First-principles data

At the DD-PBE0 on HSE06 geometries level, an As atom occupying an O lattice site in baddeleyite (ZrO₂) (charge +2, spin 1/2, on the O site with 3 Zr at a mean 2.09 Å, about C1 symmetry, nucleus: Zr with 6 O at 2.03 to 2.34 Å and 1 As at 2.86 Å, 2.86 Å from the atom with the most spin) (remark: this charge is never the stable one; the isotropic part is numerically unsure by about 3 MHz; the isotropic part lacks core polarization) shows a ⁹¹Zr isotropic hyperfine coupling constant of -37.2 MHz.

At the PBEsol on HSE06 geometries level, the O self-interstitial in ordered Hf₀.₅Zr₀.₅O₂ in Pc (polar orthorhombic phase, Hf and Zr in alternate (001) planes, charge -1, spin 1/2, about C1 symmetry, nucleus: Zr with 8 O at 2.07 to 2.51 Å, 2.11 Å from the atom with the most spin) (remark: this charge is never the stable one; the isotropic part is numerically unsure by about 3 MHz; the isotropic part lacks core polarization) shows a ⁹¹Zr isotropic hyperfine coupling constant of 12.1 MHz.